DFT results

We ran GGA-PBEsol on MgZn2S3(010) surface (Cc) (5.7 Å thin film) and found that its electron affinity is 2.78 eV.
When 2H-silicon carbide(10-10) surface (16.0 Å layer with hydrogen surface passivation) is calculated with r²SCAN, the electron affinity is 2.20 eV.